Crystal  Case  Functional  Remark  Result
methylated a-SiO2 slab modeling SiOCH, bearing 2.8 Si-CH3 groups and 1.4 OH groups per nm²  reaction O-H* + Si(nPr)(OMe)3 → O-Si(nPr)(OMe)2* + MeOH (Si(nPr)(OMe)3 = trimethoxy(propyl)silane), surface cell area 1.45 nm², p = 10 Pa  transition-state theory on optB88-vdW//r2SCAN+rVV10  r2SCAN+rVV10 missed its lab check on sticking probabilities; one patch of a glass that a learned potential made; the saddle covers only part of the step; the slab may have a lower form  Arrhenius activation energy of the reaction from the adsorbed state (250 °C) 1.19 eV; log10 of the rate constant of the reaction from the adsorbed state in s⁻¹ (250 °C) -0.7; log10 of the reverse rate constant in s⁻¹ (250 °C) -1.8; log10 of the reaction probability per collision (250 °C) -9.2
amorphous Si3N4 with 4.3×10¹⁴ cm⁻² NH2 and 4.3×10¹⁴ cm⁻² NH  reaction N-H* + SiMe3Cl → N-SiMe3* + HCl (SiMe3Cl = chlorotrimethylsilane), surface cell area 1.16 nm², p = 10 Pa  transition-state theory on r2SCAN+rVV10  this method missed its lab check on sticking probabilities; its edge-sharing tetrahedra may be unusually reactive; one patch of a glass that a learned potential made; the slab has a lower form  Arrhenius activation energy of the reaction from the adsorbed state (250 °C) 0.93 eV; log10 of the prefactor of the reaction from the adsorbed state in s⁻¹ (250 °C) 10.4; log10 of the rate constant of the reaction from the adsorbed state in s⁻¹ (250 °C) 1.4; log10 of the reaction probability per collision (250 °C) -10.4
clean copper (111) surface  reaction RuO4 → RuO3* + O* at a full inhibitor layer of methanesulfonic acid (bound by MeSO3H → CH3SO3* + ½ H2; 5.4 per nm²), less one molecule per cell,, surface cell area 1.48 nm², p = 10 Pa  transition-state theory on rev-vdW-DF2//r2SCAN+rVV10  not checked against measurements; the inhibitors move aside, over an unknown barrier; the reference layer relaxed to a lower form; with estimated vibrations  Arrhenius activation energy of the reaction from the adsorbed state (250 °C) 1.29 eV; log10 of the rate constant of the reaction from the adsorbed state in s⁻¹ (250 °C) 0.7; log10 of the reverse rate constant in s⁻¹ (250 °C) 9.8; log10 of the forward rate per site in s⁻¹, ignoring the reverse reaction (250 °C) -0.4
a-Al2O3 (7.2 OH/nm²)  reaction O-H* + MoCl5 → O-MoCl4* + HCl at a full inhibitor layer of ethanethiol (bound by EtSH + OH* → C2H5S* + H2O; 4.5 per nm²), less one molecule per cell,, surface cell area 1.11 nm², p = 10 Pa  transition-state theory on r2SCAN+rVV10  not checked against measurements; one patch of a glass that a learned potential made; the slab has a lower form; with estimated vibrations  Arrhenius activation energy of the reaction from the adsorbed state (400 °C) 0.82 eV; log10 of the prefactor of the reaction from the adsorbed state in s⁻¹ (400 °C) 13.2; log10 of the rate constant of the reaction from the adsorbed state in s⁻¹ (400 °C) 7.1; log10 of the reverse rate constant in s⁻¹ (400 °C) 8.7; log10 of the reaction probability per collision (400 °C) -0.6
clean tungsten (110) surface  reaction HfCl4 → HfCl3* + Cl* at a full inhibitor layer of trimethoxy(propyl)silane (bound by Si(nPr)(OMe)3 → SiC5H13O2* + CH2O* + ½ H2; 2.0 per nm²), surface cell area 1.48 nm², p = 10 Pa  transition-state theory on r2SCAN+rVV10  not checked against measurements; a lower path may exist; from a constrained structure, not a true saddle; the inhibitors move aside, over an unknown barrier; the top may be a constrained point on the way into the layer; with estimated vibrations  Arrhenius activation energy of the reaction from the adsorbed state (250 °C) 1.57 eV; log10 of the prefactor of the reaction from the adsorbed state in s⁻¹ (250 °C) 13.4; log10 of the rate constant of the reaction from the adsorbed state in s⁻¹ (250 °C) -1.7; log10 of the reverse rate constant in s⁻¹ (250 °C) 3.8; log10 of the forward rate per site in s⁻¹, ignoring the reverse reaction (250 °C) -1.7
bare Mo(110)  reaction GaCl3 → GaCl2* + Cl* at a full inhibitor layer of aniline (bound by aniline → C6H6N* + ½ H2; 2.6 per nm²), 1.54 nm² cell, gas at 10 Pa  transition-state theory on rev-vdW-DF2//r2SCAN+rVV10  not checked against measurements; from a constrained structure, not a true saddle; the inhibitors move aside, over an unknown barrier; with estimated vibrations  Arrhenius activation energy of the reaction from the adsorbed state (250 °C) 0.63 eV; log10 of the rate constant of the reaction from the adsorbed state in s⁻¹ (250 °C) 7.0; log10 of the reverse rate constant in s⁻¹ (250 °C) 10.7; log10 of the forward rate per site in s⁻¹, ignoring the reverse reaction (250 °C) 4.2
clean ruthenium (0001) surface  reaction HfCp(NMe2)3 → C11H22HfN3* + H* (by C-H scission; HfCp(NMe2)3 = (cyclopentadienyl)tris(dimethylamido)hafnium) at a full inhibitor layer of trimethoxy(propyl)silane (bound by Si(nPr)(OMe)3 → SiC6H15O3* + ½ H2; 1.9 per nm²), less one molecule per cell,, surface cell area 1.57 nm², p = 10 Pa  transition-state theory on r2SCAN+rVV10  not checked against measurements; with estimated vibrations  Arrhenius activation energy of the reaction from the adsorbed state (250 °C) 0.64 eV; log10 of the prefactor of the reaction from the adsorbed state in s⁻¹ (250 °C) 13.1; log10 of the rate constant of the reaction from the adsorbed state in s⁻¹ (250 °C) 7.0; log10 of the reverse rate constant in s⁻¹ (250 °C) 5.2; log10 of the reaction probability per collision (250 °C) 0.0
a-HfO2 (6.7 OH/nm²)  reaction [C2H3O2]* + Hf(OtBu)4 → OtBu* + [C2H3O2]Hf(OtBu)3* (Hf(OtBu)4 = tetrakis(tert-butoxo)hafnium) at a full inhibitor layer of acetic acid (bound by AcOH + OH* → C2H3O2* + H2O; 6.7 per nm²), surface cell area 1.19 nm², p = 10 Pa  transition-state theory on rev-vdW-DF2//r2SCAN+rVV10  not checked against measurements; crowded by its periodic images; from a constrained structure, not a true saddle; one patch of a glass that a learned potential made; other bonds change too; with estimated vibrations  Arrhenius activation energy of the reaction from the adsorbed state (250 °C) 2.27 eV; log10 of the rate constant of the reaction from the adsorbed state in s⁻¹ (250 °C) -8.7; log10 of the forward rate per site in s⁻¹, ignoring the reverse reaction (250 °C) -19.8